DFT results

When Cu replacing Zn in wurtzite ZnO (charge +1, spin 1, about C1 symmetry, nucleus: Zn with 4 O at 1.95 to 2.04 Å, 3.21 Å from the atom with the most spin) is calculated with DD-PBE0 on HSE06 geometries (remark: the isotropic part lacks core polarization), the isotropic hyperfine coupling constant of ⁶⁷Zn is -3.44 MHz and the ⁶⁷Zn dipolar hyperfine coupling T (A∥ = a_iso + 2T) is 0.55 MHz.

When an H atom (neighbours In at 1.78 Å (which has 3 O); nearest O at 2.73 and 2.77 Å) at an O vacancy holding one H (charge 0; as H on metal; the missing O was bonded to 4 In; nearest metals In at 2.1 Å, In at 2.2 Å, In at 2.6 Å, In at 2.7 Å and Ga at 3.6 Å) in low-density a-InGaZnO4 (ρ = 5.53 g/cm³) is calculated with HSE06 on r2SCAN geometries (remark: a learned potential made the glass; this form is never the stable one in HSE06), the s-orbital spin population in the atom's PAW sphere is 0.017 electrons.

When a silicon dangling bond with two O back-bonds and one Si back-bond near the SiO2/Si(110) interface (1.4 Å into the amorphous SiO2 from interface 1, total charge 0, reaction: Si• + HF → Si-F + H) is calculated with r²SCAN (remark: one path at one site in one model; the released atom ends up bonded, not free; more than one step, with one saddle converged; only H's modes are counted, with one too many at the saddle; not checked against measurements), the ZPE correction to the forward barrier (H) is -0.009 eV, the ΔZPE of the forward barrier for D is -0.007 eV, the zero-point shift of the backward barrier, protium is 0.143 eV, the zero-point correction to the reverse barrier with deuterium is 0.101 eV, the reaction ZPE change, products minus reactants, with ¹H is -0.152 eV and the ΔE_ZPE (reaction, D) is -0.107 eV.

We ran harmonic transition-state theory on r2SCAN+rVV10//rev-vdW-DF2 on SiBr3Cl* → SiBr3* + Cl* on the Si-terminated TaSi2(10-12) surface (remark: the same calculation in rev-vdW-DF2 missed its lab check on barriers; only an estimate, as no saddle converged) and found that its 200 °C forward rate constant, log10(k/s⁻¹) is 4.6, its 300 °C forward rate constant, log10(k/s⁻¹) is 5.9, its 400 °C forward rate constant, log10(k/s⁻¹) is 6.9, its log10 of the reverse rate constant in s⁻¹ at 300 °C, per site at unit coverages is -4.7 and its log10 of the reaction probability per gas-surface collision at 300 °C is -6.9.

We ran optB88-vdW//rev-vdW-DF2 on the dissociation of cyclo[CH(O)CH2CH2CHCHCH]* into chd* and O* on the W(110) surface (chd: 1,3-cyclohexadiene) (remark: not checked against measurements) and found that its ΔE_rxn (species adsorbed separately) is -1.36 eV.

We ran ωB97M-V/C-PCM//B3LYP-D4 on the aqueous cleavage of the Ti-O bond of Ti(OH)2F-OTi(OH)3 (a cluster model of TiO2) by OH⁻ (3 further explicit waters, etchant at 1 mol/L, hydrolysis) (remark: this method missed its lab check; includes the metal's uptake of water; the metal may hold too few waters; forms with a further bridge, which can be much lower, were left out) and found that its complexation free energy at 25 °C (reactant complex minus separated reactants) is -69.9 kJ/mol, its activation free energy ΔG‡ for breaking the Ti-O bond at 25 °C (referenced to infinitely separated reactants) is -29.5 kJ/mol and its ΔGPC relative to isolated reactants (T = 25 °C) is -34.6 kJ/mol.

We ran PBE0-D3(BJ)//ωB97X-D3(BJ) on the gas-phase dissociation Ga(allyl)Me2 → GaMe2 + allyl (remark: not checked against measurements) and found that its dissociation energy at 0 K is 2.44 eV.

When polar orthorhombic (Pca21) ZrO2 with Al on 6.25% of the cation sites and compensating vacancies on 1.56% of the O sites ((111) film at +1% biaxial strain, one quasi-random Zr30Al2O63 cell, single domain, axis 1 the long one and 3 along the polarization as counted from fluorite) is calculated with r2SCAN+rVV10 (remark: not checked against measurements), the piezoelectric charge constant d33,f of a clamped film, perpendicular to the film plane is -0.70 pm/V.

When a Ga atom (neighbours O at 1.83, 1.93, 1.93 and 2.34 Å; H at 1.53 Å; nearest metal Ga at 3.00 Å; 1.53 Å from the defect) at an O vacancy holding one H (charge -1; as H on metal; the missing O was bonded to 1 In and 3 Ga; nearest metals In at 2.0 Å, Ga at 2.1 Å, Ga at 2.2 Å, Ga at 2.4 Å and Ga at 3.2 Å) in amorphous In-Ga oxide (In:Ga = 1:2) is calculated with HSE06 on r2SCAN geometries (remark: such values missed their lab check; a learned potential made the glass; metals trap two of the electrons, and in HSE06 such forms are almost never as stable as charge +1), the quadrupole interaction constant C_Q of the ⁷¹Ga nucleus is -36.8 MHz and the electric field gradient asymmetry parameter is 0.25.

We ran scalar-relativistic ωB97M-V on an isolated neutral P–Rh atom pair (lowest-energy state found, classical scattering from the repulsive branch, as a function of c.m. collision energy) (remark: not checked against measurements) and found that its cross section for momentum transfer at an energy of 100 eV is 3.59 Å², its cross section for momentum transfer at an energy of 300 eV is 2.29 Å², its cross section for momentum transfer at an energy of 1000 eV is 1.17 Å² and its cross section for momentum transfer at an energy of 3000 eV is 0.568 Å².

When fluorine interstitial defect in amorphous In-Ga-Zn oxide of metal composition In:Ga:Zn = 2:2:1 (fluoride site at q = -1, bond lengths F–Zn 1.99 Å, F–In 2.20 and 2.41 Å, Fermi level at the CBM, relative to ½F2) is calculated with DD-PBE0 (remark: a learned potential made the glass; not checked against measurements; one site in one model), the formation energy in charge state -1 is -3.26 eV.

When monoclinic ZrO2, space group P21/c, with Si on 6.25% and Ti on 6.25% of cation sites (unstressed, disorder represented by a single Zr28Si2Ti2O64 quasirandom cell) is calculated with PBEsol (remark: the monoclinic phase is strongly distorted), the direction-averaged clamped-strain static permittivity is 21.4, the smallest principal component of the clamped static dielectric tensor is 18.0, the median principal value of the static relative permittivity tensor, constant strain is 21.9 and the largest eigenvalue of the static dielectric tensor at fixed strain is 24.1.

When the reaction Rh(EtCp)(chd)* → Rh(cyclo[C(CHCH3)CHCHCHCH])(chd)* + H* on Rh(211) (chd: 1,3-cyclohexadiene) is calculated with RPBE//rev-vdW-DF2, the forward barrier Ea,fwd, referenced to the adsorbed reactant is 0.87 eV and the ETS − E(gas-phase reactant) is 0.43 eV.

When Sn on P's site in zinc-blende BP in F-43m (with the pure elements as reservoirs) is calculated with r2SCAN with HSE06 band edges (remark: not checked against measurements), the E_form (EF at midgap) is 3.75 eV and the thermodynamically stable charge state at EF = E_VBM + Eg/2 is -1 e.

When the gas-phase reaction PH2F → PH2 + F is calculated with a collision-limit estimate on ωB97M(2)//PBE0-D3(BJ) (remark: not checked against measurements), the log10 of an upper bound on the high-pressure rate constant in s⁻¹ at 200 °C is -34.3, the log10 of an upper bound on the high-pressure rate constant in s⁻¹ at 300 °C is -25.4 and the log10 of an upper bound on the high-pressure rate constant in s⁻¹ at 400 °C is -19.1.

When the Ni-site vacancy at the Si-terminated surface of the MnP-type NiSi(101) slab (most stable of the surface-atom displacements tried in the original surface cell) is calculated with RPBE (remark: the same calculation in r2SCAN missed its lab check on pure metals' adatoms; a lower path may exist; may depend on the cell's size; this form of the face wouldn't be stable in equilibrium), the Em (∥ [010]) is 1.63 eV and the barrier height for migration crosswise to [010] is 2.02 eV.

When Mn in an interstitial position in diamond (C) (at the lowest point of the migration energy curve) is calculated with HSE06 (remark: a doubtful electronic state; the same calculation in r2SCAN missed its lab check), the lowest of the three principal elastic dipole components, charge +1, Fermi level pinned to the VBM (positive = lattice dilation) is 30.2 eV, the intermediate principal value of the elastic dipole tensor (positive = expansive) for charge state +1, Fermi level at the VBM is 50.6 eV and the P_max(q = +1, EF = E_VBM), largest eigenvalue of the elastic dipole tensor (positive = expansion) is 50.6 eV.

We ran B2GP-PLYP-D3(BJ)//ωB97X-D3(BJ) on the gas-phase dissociation In(allyl)Me2 → InMe2 + allyl (remark: not checked against measurements) and found that its dissociation energy at 0 K is 2.09 eV.

We ran r2SCAN+rVV10 on the reaction NMe3 → C3H8N* + H* (by C-H scission; NMe3 = trimethylamine) on clean Ru(0001) surface (1.01 nm² of surface per supercell) and found that its C–H separation at the saddle point for the bond that breaks is 1.51 Å, its lower limit of the transition-state imaginary frequency is 1020 cm⁻¹ and its ΔZPE‡ relative to the separated reactants is -0.13 eV.

When Si dangling bond with two Si and one O back bonds near the interface of Si(001) with a ZrO2/SiO2 stack (0.6 Å into the Si from interface 1, the upper (001) face of Si against SiO2, Fermi level at the VBM of Si, against H2 molecules) is calculated with HSE06 (remark: one site in one model; not checked against measurements), the E_form(q = +1) with respect to the H-passivated site is 0.85 eV, the E_form(q = 0) with respect to the H-passivated site is 1.26 eV and the E_form(q = -1) with respect to the H-passivated site is 2.61 eV.

We ran ωB97M-V//r2SCAN+rVV10 on the reaction N-H* + Ti(NMe2)4 → N-Ti(NMe2)3* + HNMe2 (first ligand exchange) on β-Si3N4(0001) with 6.0 NH2 and 6.0 NH per nm² (1.50 nm² cell) (remark: not checked against measurements) and found that its binding energy before reaction (negative if bound) is -0.91 eV, its reaction energy from separated reactants to separated products is -0.38 eV, its ΔE_rxn from the separated reactants to the separated products, at the most favourable site found is -0.46 eV and its energy change from separated reactants to products still adsorbed on the surface is -0.16 eV.

We ran HSE06 on r2SCAN+rVV10 geometries on an unsupported MgO(210) film (NaCl structure, Fm-3m, 9 cation layers) (without adsorbed species) (remark: this method missed its lab check; the k-mesh can miss a band edge) and found that its average bulk-referenced IP of the two surfaces is 6.23 eV.

We ran HISS on a Si dangling bond (backed by three Si) near the interface of HfO2 on Si(001) (0.6 Å into the Si from interface 1, the upper (001) face of Si against HfO2, total charge 0, reaction: Si-H → H in one of that atom's back bonds) (remark: one path at one site in one model; the same calculation in HSE06 missed its lab check) and found that its forward activation energy is 1.64 eV, its activation energy of the reverse reaction is 0.16 eV and its total-energy change from initial to final state is 1.48 eV.

We ran PBE0-D3(BJ) on gaseous HfCp(NEtMe)3 and found that its magnitude of the dipole moment is 0.20 D, its E_HOMO is -5.57 eV, its calculated E_gap (HOMO-LUMO) is 5.32 eV, its ZPVE is 1087.3 kJ/mol, its molar entropy under standard conditions of pressure, 298 K is 681 J/(mol K) and its harmonic frequency of the strongest IR band is 2970 cm⁻¹.

When a free-standing wurtzite (P6_3mc) AlN(11-20) slab with 8 cation layers (without adsorbed species) is calculated with r2SCAN+rVV10 (remark: not checked against measurements), the ECN of cation layer 1 from each surface, averaged over the two sides is 3.0, the ECN of cation layer 2 from each surface, averaged over the two sides is 4.0, the ECN of cation layer 3 from each surface, averaged over the two sides is 4.0 and the ECN of cation layer 4 from each surface, averaged over the two sides is 4.0.

We ran r2SCAN with semicore states on an O atom (bonded to 3 Zn at 1.87 to 1.92 Å) in amorphous oxide with a metal composition of In:Ga:Zn = 1:3:6 (undefected host, quenched structure no. 1) (remark: such values missed their lab check; a learned potential made the glass; the sign means little, as η is near 1) and found that its nuclear quadrupole coupling constant C_Q of ¹⁷O is 2.75 MHz.

When silicon substituting for aluminum at the 180-degree domain wall on (21-30) in wurtzite AlN (IDB*-type domain wall, kink period 2½ cells, stepping by propagation of existing kinks, biaxially strained +4% normal to the polar direction, charge +1, one defect for every 83 Å² of wall) is calculated with HSE06 on r2SCAN+rVV10 geometries (remark: not checked against measurements), the domain-wall motion barrier without the defect, for the same wall area is 0.654 eV.

When O vacancy near the amorphous Al2O3/amorphous In3GaZn2O8 interface (0.6 Å into the amorphous In3GaZn2O8 from interface 2, total charge 0, reaction: the O vacancy + H2 → 2 H on its cations) is calculated with r2SCAN + harmonic transition-state theory (remark: one path at one site in one model; more than one step, with one saddle converged; the products have a lower arrangement; a lower spin state wasn't relaxed; only H's modes are counted; no tunnelling; not checked against measurements), the hydrogen/deuterium rate ratio of the back reaction at 125 °C is 1.8 and the hydrogen/deuterium rate ratio of the back reaction at 400 °C is 1.6.

We ran a collision-limit estimate on PBE0-D3(BJ) on the gas-phase reaction MoOBr4 → MoOBr3 + Br (remark: not checked against measurements) and found that its log10 of an upper bound on the high-pressure rate constant in s⁻¹ at 200 °C is 3.0, its log10 of an upper bound on the high-pressure rate constant in s⁻¹ at 300 °C is 5.5 and its log10 of an upper bound on the high-pressure rate constant in s⁻¹ at 400 °C is 7.3.

When gaseous IrO2F2⁻ (singlet, anion of: difluorodioxoiridium) is calculated with ωB97X-D3(BJ), the center–ligand internuclear distance R(Ir–O) is 1.692 Å, the center–ligand internuclear distance R(Ir–F) is 1.969 Å, the F–Ir–F angle is 180 deg, the ∠F–Ir–O is 90 deg and the O–Ir–O angle is 179 deg.

We ran rev-vdW-DF2//r2SCAN+rVV10 on bis(ethylcyclopentadienyl)ruthenium adsorbed on a full inhibitor layer of (3-aminopropyl)triethoxysilane (bound by APTES + H* → SiC7H18NO2* + C2H6O; 1.4 per nm²), less one molecule per cell, on OH-terminated amorphous SiO2 (4.1 OH nm⁻²) (1.45 nm² of surface per supercell) (remark: not checked against measurements; one patch of a glass that a learned potential made; the slab has a lower form) and found that its adsorption energy for molecular (undissociated) adsorption, negative if favorable is -1.08 eV.

When a Si dangling bond (backed by two Si and one O) near the interface of HfO2/SiO2 on Si(001) (0.6 Å into the Si from interface 1, the upper (001) face of Si against SiO2, total charge 0, reaction: Si-F + H2O → Si-OH + HF) is calculated with r2SCAN + harmonic transition-state theory (remark: one path at one site in one model; only H's modes are counted, with one too many at the saddle; no tunnelling; not checked against measurements), the forward-rate isotope ratio, H over D, at T = 125 °C is 2.1, the forward-rate isotope ratio, H over D, at T = 400 °C is 1.5, the hydrogen/deuterium rate ratio of the back reaction at 125 °C is 1.3 and the hydrogen/deuterium rate ratio of the back reaction at 400 °C is 1.1.